Calculated properties

crystal, symmetry, case, functional, remark, quadrupole coupling eQVzz/h of ²⁷Al [MHz], net spin on the atom (in its Voronoi cell) [electrons]
wurtzite aluminum nitride, -, "C–C complex (C_{N}–C_{N}), charge +1, spin 1/2, about Cs symmetry, nucleus: Al with 3 N at 1.89 Å and 2 C at 1.94 to 2.30 Å, 1.94 Å from the atom with the most spin", DD-PBE0 on HSE06 geometries, this charge is never the stable one, 3.26, 0.007
alpha-quartz GeO2, P3121, "Al on Ge's site next to Al on Ge's site, charge -1, spin 1/2, about C1 symmetry, nucleus: Al with 4 O at 1.72 to 1.83 Å, part of the defect, 1.83 Å from the atom with the most spin, mean of 2 alike", DD-PBE0 on HSE06 geometries, -, 10.4, -0.005
alpha-Al2O3, R-3c, "Hf on Al's site next to interstitial O, charge 0, spin 1/2, about C1 symmetry, nucleus: Al with 6 O at 1.83 to 2.03 Å, 1.91 Å from the atom with the most spin", PBEsol on HSE06 geometries, this charge is never the stable one, 4.70, -0.003